Simulation summary

Within RPBE//r²SCAN+rVV10, the reaction C4H9* + NH3 → C4H10 + NH2* at a full inhibitor layer of butanethiol (bound by BuSH → C4H9* + S* + ½ H2; 2.7 per nm²) on bare (110) face of tungsten (A = 1.48 nm² per cell) (remark: r2SCAN+rVV10 missed its lab check on layers' densities and losses) is found to have a transition-state level, with the zero of energy at the separated reactants of 1.00 eV, an E(adsorbed products) − E(separated reactants) of -1.16 eV, a reaction energy from the separated reactants to the separated products of -1.48 eV and a by-product desorption energy of -0.32 eV.

The reaction [C6H5N]H* + MoCp2H2 → [C6H5N]MoH(C5H5)2* + H2 (MoCp2H2 = bis(cyclopentadienyl)dihydridomolybdenum) at a full inhibitor layer of aniline (bound by aniline + OH* → C6H6N* + H2O; 4.5 per nm²) on amorphous Al2O3 with 7.2 OH per nm² (1.11 nm² cell) was studied in optB88-vdW//r²SCAN+rVV10 (remark: not checked against measurements; from a constrained structure, not a true saddle; one patch of a glass that a learned potential made; the slab has a lower form), where its transition-state level, with the zero of energy at the separated reactants equals 5.55 eV and its Ea from the adsorbed state equals 6.19 eV.

The reaction Hf(OtBu)4 → C16H35HfO4* + H* (by C-H scission; Hf(OtBu)4 = tetrakis(tert-butoxo)hafnium) at a full inhibitor layer of aniline (bound by aniline → C6H6N* + ½ H2; 1.9 per nm²) on bare (0001) face of ruthenium (A = 1.57 nm² per cell) was studied in r²SCAN+rVV10 (remark: not checked against measurements), where its transition-state level, with the zero of energy at the separated reactants equals -0.27 eV, its Ea from the adsorbed state equals 1.05 eV, its ΔETS, inhibited minus uninhibited surface, each at its best site equals 2.05 eV and its E(adsorbed products) − E(separated reactants) equals -0.85 eV.

Within PBE0-D3(BJ) on r²SCAN+rVV10 geometries, the reaction Si-N + HF → Si-F + H-N of one molecule with one Si-N bond in Si2N2O with an amorphous structure (one representative bond, d(Si–N) = 1.75 Å, forming ∠Si–N–Si = 109° and 121°, attacked Si bound to 4 N, leaving N to 3 Si) (remark: barely checked against measurements; a learned potential made the glass; probably about 0.2 eV too low, to judge by coupled cluster on molecules; the attacked bond doesn't fully break) is found to have an ETS (vs. free gas + empty glass) of 1.58 eV and a ΔE‡ relative to the molecule's lowest minimum beside the bond of 1.87 eV.

The reaction Si-C + H2 → Si-H + H-C of one molecule with one Si-C bond in organosilicate glass (SiCOH) with CH2 as a quarter of its bridges (modelled as Si32C16O48H32) (at one 1.86 Å bond picked for a low transition state, with the attacked Si bonded to 1 O and 3 C, and the leaving C to 2 H and 2 Si at angles of 99°, 107° and 132° to the bond) was studied in rev-vdW-DF2 on r²SCAN+rVV10 geometries (remark: barely checked against measurements; the glass is a bond-switching model; other bonds change too; probably about 0.2 eV too low, to judge by coupled cluster on molecules), where its ETS (vs. free gas + empty glass) equals 2.68 eV and its ΔE‡ relative to the molecule's lowest minimum beside the bond equals 2.64 eV.

Within ωB97M-V//r²SCAN+rVV10, the reaction N-H* + Hf(NEtMe)4 → N-Hf(NEtMe)3* + HNEtMe (Hf(NEtMe)4 = tetrakis(ethylmethylamido)hafnium) at a full inhibitor layer of acetylacetone (enol) (bound by Hacac + NH2* → C5H7O2* + NH3; 3.4 per nm²) on amorphous Si3N4 with 4.3×10¹⁴ cm⁻² NH2 and 4.3×10¹⁴ cm⁻² NH (A = 1.16 nm² per cell) (remark: not checked against measurements; from a constrained structure, not a true saddle; its edge-sharing tetrahedra may be unusually reactive; one patch of a glass that a learned potential made; the slab has a lower form) is found to have a transition-state level, with the zero of energy at the separated reactants of 6.61 eV, an Ea from the adsorbed state of 7.58 eV and a ΔETS, inhibited minus uninhibited surface, each at its best site of 7.42 eV.

Within HSE06-D3(BJ)//r²SCAN+rVV10, the reaction O-H* + HfCl4 → O-HfCl3* + HCl at a full inhibitor layer of (3-aminopropyl)triethoxysilane (bound by APTES + H* → SiC7H18NO2* + C2H6O; 1.4 per nm²), less one molecule per cell, on amorphous SiO2 with 4.1 OH per 100 Å² of surface (A = 1.45 nm² per cell) (remark: not checked against measurements; one patch of a glass that a learned potential made; the slab has a lower form) is found to have a transition-state level, with the zero of energy at the separated reactants of -0.98 eV, an Ea from the adsorbed state of 0.86 eV, a ΔETS, inhibited minus uninhibited surface, each at its best site of -0.24 eV, an E(adsorbed products) − E(separated reactants) of -1.09 eV and a reaction energy from the separated reactants to the separated products of -0.97 eV.

Within PBE0-D3(BJ) on r²SCAN+rVV10 geometries, the reaction Si-H + H2S → Si-SH + H2 of one molecule with one Si-H bond in hydrogenated amorphous silicon carbonitride (SiCN:H) with 39% H (modelled as Si36N22C28H54) (at one 1.49 Å bond picked for a low transition state, with the attacked Si bonded to 1 H, 2 N and 1 C, and the leaving H to 1 Si) (remark: barely checked against measurements; the glass is a bond-switching model; other bonds change too; probably about 0.2 eV too low, to judge by coupled cluster on molecules) is found to have an ETS (vs. free gas + empty glass) of 1.35 eV and a ΔE‡ relative to the molecule's lowest minimum beside the bond of 1.89 eV.

The reaction RuO4 → RuO4* (between the inhibitors) at a full inhibitor layer of acetylacetone (enol) (bound by Hacac → C5H7O2* + ½ H2; 3.4 per nm²) on bare TiN(100) (1.78 nm² cell) was studied in r²SCAN+rVV10 (remark: not checked against measurements; the top may be a constrained point on the way into the layer), where its transition-state level, with the zero of energy at the separated reactants equals -0.87 eV.

Within rev-vdW-DF2//r²SCAN+rVV10, the reaction O-H* + Hf(OtBu)4 → O-Hf(OtBu)3* + tBuOH (Hf(OtBu)4 = tetrakis(tert-butoxo)hafnium) at a full inhibitor layer of (dimethylamino)trimethylsilane (bound by SiMe3(NMe2) + H* → SiC3H9* + C2H7N; 2.5 per nm²), less one molecule per cell, on amorphous HfO2 with 6.7 OH per 100 Å² of surface (A = 1.19 nm² per cell) (remark: not checked against measurements; one patch of a glass that a learned potential made) is found to have a transition-state level, with the zero of energy at the separated reactants of 0.55 eV, a ΔETS, inhibited minus uninhibited surface, each at its best site of 2.06 eV, an E(adsorbed products) − E(separated reactants) of 0.37 eV and a reaction energy from the separated reactants to the separated products of -0.14 eV.

The reaction O-H* + MoO2Cl2 → O-MoO2Cl* + HCl at a full inhibitor layer of (dimethylamino)trimethylsilane (bound by SiMe3(NMe2) + H* → SiC3H9* + C2H7N; 3.0 per nm²), less one molecule per cell, on hydroxylated m-ZrO2(-111) with 4.5 × 10¹⁴ bridging OH/cm² (A = 1.33 nm² per cell) was studied in ωB97M-V//r²SCAN+rVV10 (remark: not checked against measurements; from a constrained structure, not a true saddle; the products lie above the transition state), where its transition-state level, with the zero of energy at the separated reactants equals -2.04 eV and its ΔETS, inhibited minus uninhibited surface, each at its best site equals 0.10 eV.

Within optB88-vdW//r²SCAN+rVV10, the reaction Mo(NtBu)2(NMe2)2 → Mo(NtBu)(NMe2)2* + NtBu* (Mo(NtBu)2(NMe2)2 = bis(tert-butylimido)bis(dimethylamido)molybdenum) at a full inhibitor layer of 3-hexyne (bound by hexyne → C6H9* + ½ H2; 3.3 per nm²), less one molecule per cell, on bare Mo(110) (1.54 nm² cell) (remark: not checked against measurements; a higher saddle may lie on the way; from a constrained structure, not a true saddle; the inhibitors move aside, over an unknown barrier) is found to have a transition-state level, with the zero of energy at the separated reactants of 2.33 eV, an Ea from the adsorbed state of 3.50 eV and a ΔETS, inhibited minus uninhibited surface, each at its best site of 6.55 eV.

The reaction O-H* + HfCl4 → O-HfCl3* + HCl at a full inhibitor layer of aniline (bound by aniline + OH* → C6H6N* + H2O; 3.6 per nm²), less one molecule per cell, on OH-terminated wz-CoO(0001), 5.7 bridge-bonded OH per nm², a model for cobalt's native oxide (A = 1.40 nm² per cell) was studied in r²SCAN+rVV10 (remark: not checked against measurements; from a constrained structure, not a true saddle; the true top may be higher), where its transition-state level, with the zero of energy at the separated reactants equals -1.69 eV, its Ea from the adsorbed state equals 1.05 eV and its ΔETS, inhibited minus uninhibited surface, each at its best site equals 0.82 eV.

The reaction SiH3(g) + H* → SiH4(g) (abstraction by a radical) at a surface Si atom at a step's edge on H-covered Si(001)-2×1 with unrebonded SB steps (4.73 nm² cell) was studied in rev-vdW-DF2//r²SCAN+rVV10 (remark: r2SCAN+rVV10 missed its lab check on barriers; a barrierless path may exist), where its ΔE‡ measured from the infinitely separated reactants equals -0.23 eV and its barrier for the back reaction of the adsorbed products equals 0.54 eV.

Within rev-vdW-DF2 on r²SCAN+rVV10 geometries, the reaction Si-CH3 + HCl → Si-Cl + CH4 of one molecule with one Si-CH3 bond in low-k organosilicate glass (SiCOH) with a 2:3 CH3:Si ratio (Si27C18O45H54 supercell) (lowest identified by screening such bonds) (remark: barely checked against measurements; the glass is a bond-switching model; probably about 0.2 eV too low, to judge by coupled cluster on molecules) is found to have an ETS (vs. free gas + empty glass) of 1.28 eV.

Within rev-vdW-DF2//r²SCAN+rVV10, the reaction [C5H13O2Si]* + Ru(tmm)(CO)3 → [C5H13O2Si]Ru(tmm)(CO)2* + CO (Ru(tmm)(CO)3 = tricarbonyl(trimethylenemethane)ruthenium) at a full inhibitor layer of trimethoxy(propyl)silane (bound by Si(nPr)(OMe)3 + H* → SiC5H13O2* + CH4O; 2.0 per nm²), less one molecule per cell, on amorphous TiO2 with 4.1 OH per 100 Å² of surface (A = 1.46 nm² per cell) (remark: not checked against measurements; one patch of a glass that a learned potential made) is found to have a transition-state level, with the zero of energy at the separated reactants of 1.39 eV, an Ea from the adsorbed state of 2.07 eV, an E(adsorbed products) − E(separated reactants) of 1.01 eV and a reaction energy from the separated reactants to the separated products of 1.12 eV.

Within r²SCAN+rVV10, the reaction Mo(cht)(CO)3 → Mo(cht)(CO)2* + CO* (Mo(cht)(CO)3 = tricarbonyl(cycloheptatriene)molybdenum) on bare (111) face of platinum (A = 1.07 nm² per cell) (remark: this method missed its lab check on barriers; its electronic state is in doubt) is found to have a transition-state level, with the zero of energy at the separated reactants of -3.79 eV.

The reaction O-H* + MoO2Cl2 → O-MoO2Cl* + HCl at a full inhibitor layer of (dimethylamino)trimethylsilane (bound by SiMe3(NMe2) + H* → SiC3H9* + C2H7N; 2.7 per nm²), less one molecule per cell, on a-MoO3 surface (4.1 OH nm⁻²) representing the native oxide of molybdenum (A = 1.46 nm² per cell) was studied in r²SCAN+rVV10 (remark: not checked against measurements; from a constrained structure, not a true saddle; one patch of a glass that a learned potential made), where its transition-state level, with the zero of energy at the separated reactants equals -0.22 eV, its Ea from the adsorbed state equals 0.75 eV and its ΔETS, inhibited minus uninhibited surface, each at its best site equals -0.25 eV.

The reaction B-C + H2 → B-H + H-C of one molecule with one B-C bond in amorphous SiBCN with 8% H (modelled as Si28B24N54C8H10) (at one 1.57 Å bond picked as typical, with the attacked B bonded to 2 N and 1 C, and the leaving C to 2 B and 2 Si at angles of 108°, 113° and 114° to the bond) was studied in r²SCAN+rVV10 (remark: barely checked against measurements; the glass is a bond-switching model; other bonds change too; this glass's gap and easiest reactions may be those of defects; probably about 0.2 eV too low, to judge by coupled cluster on molecules), where its ETS (vs. free gas + empty glass) equals 1.95 eV and its ΔE‡ relative to the molecule's lowest minimum beside the bond equals 1.58 eV.